Calculated properties

| Formula | Symmetry | System | Method | Remark | Result |
|---|---|---|---|---|---|
| Bi2 Cs2 K2 Zn1 | R-3m | - | r2SCAN | - | maximum zone-centre vibrational frequency of the computational cell 248.8 cm⁻¹ |
| Mg1 Te1 | R3m | - | r2SCAN | - | bulk modulus B 38 GPa |
| RbSiH3 | P21/m | - | PET-OMAD-S (machine-learned potential) | without LO-TO splitting | highest Γ-point phonon frequency 1855 cm⁻¹ |
| In2Ga3P3As2 | R3m | +0.5% biaxial strain in the (11-20) plane | HSE03 | - | average volume per atom 24 Å³/atom |
| Ni1 Pt5 Ti1 | P4/mmm | - | BEEF-vdW | - | heat of formation -0.3 eV atom⁻¹ |
| CaZn7O8 | P3m1 | +2.25% biaxial strain in the (10-10) plane | PBEsol | - | calculated band gap 0.9 eV |
| Au1 La1 S2 | Pnnm | - | r2SCAN | - | calculated band gap 1.9 eV |
| Al6 Co1 Sr1 | P4/mmm | - | LDA | - | near-Fermi-level density of states (DOS, window half-width ≈ 0.2 eV) 0.395 states/eV per atom |